DFT results

* amorphous In-Ga-Zn oxide (In:Ga:Zn = 4:1:1), In atom (bonded to 6 O; 2.92 Å from the defect) at two interstitial H from a split H2 (charge 0; as one H on metal and a hydroxyl; the metals nearest to either H are In at 1.8 Å, In at 2.6 Å, In at 2.6 Å, In at 2.6 Å and In at 2.7 Å): r²SCAN (remark: such values missed their lab check, which had only other elements; a learned potential made the glass) ¹¹⁵In quadrupolar coupling constant C_Q -182 MHz, EFG tensor asymmetry 0.51
* Zn4SeS3 (P-43m), Pt on Zn's site, an ordered alloy: DD-RSH-CAM (remark: a charge may not be stable; a further charge may be stable) highest thermodynamically stable charge state 2 e
* Ca-substituted GaAs (F-43m, 1.56% Ca occupancy on the Ga site, 3.4×10²⁰ cm⁻³), periodically repeated neutral dopants, lattice constants fixed at the undoped r2SCAN values, no SOC: TASK on r2SCAN geometries (remark: the same calculation in HSE06 missed its lab check) calculated doping-induced change in the separation of the host-like conduction and valence band edges -0.023 eV
* Ta<sub>2</sub>Si (I4/mcm), N at an interstitial site neighboring a Ta vacancy: RPBE (remark: not checked against measurements) formation energy relative to the most stable N site in the extreme Ta-rich limit, where a native defect has zero formation energy 3.53 eV, formation energy relative to the most stable N site in the extreme Si-rich limit, where a native defect has zero formation energy 1.13 eV, formation energy relative to the most stable N site, at the midpoint of the chemical potential range 2.09 eV
* Al(111) with no preadsorbed species, band of the skeletal bend at CH bonded to Al and two C (mixed with the skeletal bend at CH bonded to two C; one mode per cell) at the reacting site after the step RuCp2 → Ru(C5H5)* + C5H5*, A<sub>cell</sub> = 1.1 nm²: rev-vdW-DF2 (remark: such values missed their lab check in r2SCAN+rVV10; the product may have lower forms) wave number (harmonic) 565 1/cm
* amorphous indium gallium zinc oxide with an atomic ratio of In:Ga:Zn = 3:1:1, In atom (bonded to 6 O; 2.94 Å from the defect) at an O vacancy (charge 0; the missing O was bonded to 2 In and 1 Ga; nearest metals In at 1.4 Å, Ga at 1.8 Å, In at 2.9 Å, In at 3.3 Å and Zn at 3.5 Å): r²SCAN (remark: not checked against measurements; a learned potential made the glass; includes a lasting rearrangement of the glass; with the core hole its sign may differ) initial-state In 1s core-level binding energy shift relative to the In average in the defect-free film 0.68 eV, initial-state In 1s core-level binding energy shift relative to the same atom in the defect-free structure 0.37 eV
* Cu-substituted CdTe (F-43m, 6.25% Cu occupancy on the Cd site, 9.0×10²⁰ cm⁻³), periodic dopant array, charge state q = 0, cell fixed to the undoped r2SCAN+rVV10 lattice, no SOC: r²SCAN (remark: the same calculation in HSE06 missed its lab check) calculated energy gap change of the dopant-free host with an equal number of holes in a homogeneous neutralizing background 0.028 eV, optical gap widening in a charged cell of the undoped host with as many holes and a uniform negative background 0.413 eV, optical effective mass of the undoped host with the same number of holes in a jellium background 0.644 m₀, unscreened plasmon energy of the undoped host at matched hole density in a homogeneous neutralizing background 1.39 eV
* B on Si's site with added H near the interface of pseudomorphic Si0.75Ge0.25 on Si(001), at a depth of 3.4 Å in the Si from interface 1: HISS (remark: one site in one model; not checked against measurements) binding energy of H in the p-type limit (E<sub>F</sub> at the Si<sub>0.75</sub>Ge<sub>0.25</sub> VBM, free-atom reference, positive if bound) 2.28 eV, BE w.r.t. free H atom (positive = bound, midgap E<sub>F</sub> in Si<sub>0.75</sub>Ge<sub>0.25</sub>) 1.70 eV, binding energy with respect to free atomic hydrogen for a Fermi level at the Si<sub>0.75</sub>Ge<sub>0.25</sub> conduction-band edge (positive means favourable) 1.11 eV
* initially bare TiN(100), then modified (N replaced by 3 Cl: 1.4 per nm²), recoil ejection of TiCl from the surface, kick along the outward normal to the group TiCl as a whole with ligands that it shared with its neighbours, which has 4 Ti-N and 3 Cl-Ti bonds to the surface and whose Ti lies 2.53 Å below the highest atom, 0.71 nm² cell at 0 K, one trajectory after a recoil of 9.946 eV, the departing fragment being the kicked atoms with any ligands that hung on them, less any that have broken away: r2SCAN molecular dynamics drag-back force on the escaping fragment at 100.04 fs 0.21 eV/Å, drag-back force on the escaping fragment at 118.9 fs -0.50 eV/Å, drag-back force on the escaping fragment at 135.15 fs 1.09 eV/Å, drag-back force on the escaping fragment at 154.79 fs 2.58 eV/Å, drag-back force on the escaping fragment at 180.05 fs 2.83 eV/Å
* amorphous indium gallium zinc oxide with an atomic ratio of In:Ga:Zn = 5:1:3, Zn atom (bonded to 4 O; 2.76 Å from the defect) at an O vacancy (charge +2; the missing O was bonded to 2 In and 2 Zn; nearest metals In at 2.1 Å, Zn at 2.2 Å, In at 2.6 Å, Zn at 2.8 Å and In at 3.4 Å): HSE06 on r2SCAN geometries (remark: such values missed their lab check; a learned potential made the glass; the sign means little, as η is near 1) C_Q(⁶⁷Zn) 17.8 MHz
* Ag/Nb(110) (single adatom): RPBE (remark: the same calculation in r2SCAN+rVV10 missed its lab check on barriers) hopping barrier along the easiest diffusion direction 0.200 eV
* bare In0.5Ga0.5As(110), O atom (bonded to C, and to Ga of the surface) of intact adsorbed HCOOH, coverage 0.69 per nm²: r2SCAN ΔSCF on r2SCAN+rVV10 geometries (remark: not checked against measurements; the alloy is an ordered stand-in; less sure, as electrons probably drifted into a level that the hole pulls down) O 1s binding energy shift relative to O bonded to C in gas-phase HCOOH -1.07 eV, O 1s core-level shift minus its initial-state part, relative to O bonded to C in gas-phase HCOOH -2.81 eV